According to rev-vdW-DF2, the loss of one H atom from adsorbed AlH3Cl to the W(110) surface, leaving AlH2Cl* and H* has an Al-H bond length in the transition state (breaking bond) of 1.93 Å, a ν_imag of the transition state (magnitude, slab frozen) of 284 cm-1, a net QTAIM charge on the adsorbate in the transition state of -0.43 e and a ZPVE correction to the forward barrier height of -0.05 eV.